Computed values

When O_i in K4P2O7 (space group C2/c) is calculated with r2SCAN meta-GGA, the binding energy of an extra oxygen atom to the host lattice is -0.89 eV, the volume occupied by a single inserted O atom is 15.4 Å3 and the change in total magnetic moment of the cell on adding one O atom is 0.00 μ_B.

When interstitial O in K6Gd4O9 (space group P2/m) is calculated with r2SCAN meta-GGA, the binding energy of an extra oxygen atom to the host lattice is 1.10 eV, the volume occupied by a single inserted O atom is 5.5 Å3 and the change in total magnetic moment of the cell on adding one O atom is 0.00 μ_B.

When O_i in PrNb6Sn6 (space group P6/mmm) is calculated with r2SCAN meta-GGA (remark: 4f moments left out), the binding energy of an extra oxygen atom to the host lattice is 2.01 eV, the volume occupied by a single inserted O atom is 7.0 Å3 and the change in total magnetic moment of the cell on adding one O atom is 0.00 μ_B.

When O_i in TiGeTe (space group P4/nmm) is calculated with r2SCAN meta-GGA, the binding energy of an extra oxygen atom to the host lattice is 1.64 eV, the volume occupied by a single inserted O atom is 36.3 Å3 and the change in total magnetic moment of the cell on adding one O atom is 0.00 μ_B.

When interstitial O in SrCu2O2 (space group I41/amd) is calculated with r2SCAN meta-GGA, the binding energy of an extra oxygen atom to the host lattice is 0.63 eV, the volume occupied by a single inserted O atom is 20.0 Å3 and the change in total magnetic moment of the cell on adding one O atom is 2 μ_B.

When O_i in Rb2CdO2 (space group Pbcn) is calculated with r2SCAN meta-GGA, the binding energy of an extra oxygen atom to the host lattice is 0.34 eV, the volume occupied by a single inserted O atom is 12.1 Å3 and the change in total magnetic moment of the cell on adding one O atom is 0.00 μ_B.

We ran r2SCAN meta-GGA on O_i in Na9Li19Si7O28 (space group P1) and found that its binding energy of an extra oxygen atom to the host lattice is 0.08 eV, its volume occupied by a single inserted O atom is 11.6 Å3 and its change in total magnetic moment of the cell on adding one O atom is 0.00 μ_B.

When O_i in Nb5Sn3Ge (space group P63/mcm) is calculated with r2SCAN meta-GGA, the binding energy of an extra oxygen atom to the host lattice is 1.54 eV, the volume occupied by a single inserted O atom is 12.4 Å3 and the change in total magnetic moment of the cell on adding one O atom is 0.00 μ_B.